Simulation summary

compound, space group, functional, result, experiment
C8H14N2O9Sr, C2/c, r2SCAN+rVV10, n-type DOS effective mass 14 m0; effective conduction band density of states (300 K) 1.3e+21 per cm³; energy separation to the next conduction band 0.00 eV; hole effective mass 3.6 m0; mdh* 3.3 m0; valence-band effective DOS at 300 K 1.5e+20 per cm³, -
orthorhombic cesium lead gallium selenide (CsPbGaSe3), "Cmcm, orthorhombic", r2SCAN+rVV10, average volume per atom 32 Å3/atom, -
MgZn3F8, Cm, r2SCAN meta-GGA, rate of change of the band gap with pressure 15.4 meV/GPa; calculated V(dE_g/dV) -1.37 eV; calculated aV (lowest direct gap) -2.48 eV; inverse volume compressibility 88.7 GPa, -
tetragonal lanthanum copper silicide (LaCu3Si), "I4mm, tetragonal", r2SCAN meta-GGA, unscreened plasma frequency 4.53 eV; root-mean-square Fermi velocity 4.65 ×10⁵ m/s; ρ·λ 13.1 ×10⁻¹⁶ Ω m²; lowest Drude plasma frequency 4.39 eV; ħω_p (max) 4.82 eV; product of resistivity and electron mean free path along the most favourable axis 12.9 ×10⁻¹⁶ Ω m², -
monoclinic calcium nickel tungsten oxide (Ca2NiWO6), "C2/m, monoclinic", r2SCAN+U, n-type DOS effective mass 12 m0; effective conduction band density of states (300 K) 1.1e+21 per cm³; CB1–CB2 separation within the CBM spin channel 0.00 eV; hole effective mass 2.8 m0; mdh* 4.6 m0; valence-band effective DOS at 300 K 2.4e+20 per cm³, -
SrCo2Si, R-3m, r2SCAN with spin–orbit coupling, magnetocrystalline anisotropy constant -0.89 MJ/m³; E_MCA -0.21 meV per magnetic atom, -
NaMgUCl6, P-31c, r2SCAN+U, average volume per atom 27 Å3/atom, -
tetragonal intermetallic HfMo2, "I4/mmm, tetragonal", r2SCAN meta-GGA, worst-axis resistivity scaling figure of merit ρ0 × λ 19.1 ×10⁻¹⁶ Ω m², -
TlCu2Te2, I4/mmm, r2SCAN meta-GGA, principal EFG component Vzz at the Te site -7.00 ×10²¹ V/m²; asymmetry parameter η of the Te EFG tensor 0.00, -
orthorhombic intermetallic WRhPt2, "Pmmn, orthorhombic", r2SCAN meta-GGA, imaginary part of the interband dielectric function at 0.5 eV 62; imaginary part of the interband dielectric function at 0.75 eV 58; imaginary part of the interband dielectric function at 1 eV 47; imaginary part of the interband dielectric function at 1.25 eV 38; imaginary part of the interband dielectric function at 1.5 eV 31; imaginary part of the interband dielectric function at 2 eV 45, -
triclinic B6 O16 Ra3 Si2, "P-1, triclinic", r2SCAN meta-GGA, formation energy relative to the convex hull 0.0 meV/atom; cohesive energy per atom 6.50 eV/atom; density 5.40 g cm⁻³; formation enthalpy with spin-orbit coupling -2.928 eV/atom, -
monoclinic Am1 Cr1 O1 S2, "C2/m, monoclinic", r2SCAN meta-GGA, valence-band effective DOS at 300 K 1.5e+20 per cm³; spacing between the uppermost valence band and the next one of like spin 0.18 eV; ΔE to VB top of opposite spin 0.31 eV, -
Mn3O4, Pbcm, r2SCAN+U, formation energy relative to the convex hull 42 meV/atom; density 5.32 g cm⁻³, "Mn3O4 (α, I41/amd): density 4.72 g/cm³"
orthorhombic C12H10Br2CdN4S4, "P2_12_12, orthorhombic", r2SCAN+rVV10, electron occupation of the 1s subshell per hydrogen atom 0.6; occupied H 1s band center relative to the valence band maximum -6.75 eV; electron occupation of the 3p subshell per sulfur atom 4.1; occupied S 3p band center relative to the valence band maximum -2.78 eV; electron occupation of the 4p subshell per bromine atom 5.7; occupied Br 4p band center relative to the valence band maximum -0.98 eV, -
cubic Br1 Cu6 Lu1 O8, "Fm-3m, cubic", r2SCAN meta-GGA, Lu 5d projected DOS at the Fermi level (states/eV per Lu atom) 0.009; Lu 4f projected DOS at the Fermi level (states/eV per Lu atom) 0.008; Cu 3d projected DOS at the Fermi level (states/eV per Cu atom) 0.13; Br 4p projected DOS at the Fermi level (states/eV per Br atom) 0.027; O 2p projected DOS at the Fermi level (states/eV per O atom) 0.13, -
monoclinic B2 H4 O6 Sr1, "C2/c, monoclinic", r2SCAN meta-GGA, n-type DOS effective mass 0.55 m0; effective conduction band density of states (300 K) 1e+19 per cm³; energy separation to the next conduction band 1.58 eV; hole effective mass 4.2 m0; mdh* 7.8 m0; valence-band effective DOS at 300 K 5.5e+20 per cm³, -
hexagonal tungsten sulfide (WS2), "P-6m2, hexagonal", r2SCAN+rVV10 shifted to the HSE06 gap, "calculated onset energy in excess of the band gap Eg 0.36 eV; direct absorption edge (α = 10 μm⁻¹) 2.37 eV; linear absorption coefficient (direct transitions, 589 nm) 0.00 per μm; maximum theoretical PV efficiency for a 0.5-micrometer-thick absorber (direct absorption only) 13.2 %", -
orthorhombic barium zirconium nitride (BaZr2N3), "Immm, orthorhombic", r2SCAN meta-GGA, DOS at EF 0.28 per eV per atom, -
monoclinic sodium lithium platinum oxide (Na3LiPt2O6), "C2/m, monoclinic", HSE06 hybrid DFT, calculated band gap 3.5 eV, -
monoclinic intermetallic BaMg3Al, "P2_1/m, monoclinic", r2SCAN meta-GGA, real part of the dielectric function at 633 nm -9.1; Im(ε) at 633 nm 26, -
triclinic thallium silver technetium bromide (TlAg2TcBr8), "P-1, triclinic", r2SCAN+rVV10, barycentre of the filled part of the Tc 4d band referenced to the Fermi energy -3.57 eV; electron occupation of the 4p subshell per bromine atom 5.3; barycentre of the filled part of the Br 4p band referenced to the Fermi energy -2.98 eV, -
RaSrCu2O4, P4/mmm, HSE06 hybrid DFT, calculated band gap 1.8 eV, -
monoclinic As1 C1 Cs2 Mn1 O7, "P2_1/m, monoclinic", r2SCAN+U, electron effective mass along a 7.4 m0, -
triclinic lanthanum zinc molybdenum oxide (La2ZnMoO6), "P-1, triclinic", HSE06 hybrid DFT, calculated minimum vertical gap between the valence and conduction bands 1.93 eV, -